- YZr₂Zn₉ (R3̄m): PBEsol (remark: without LO-TO splitting) highest-frequency Γ mode without LO–TO splitting 265 1/cm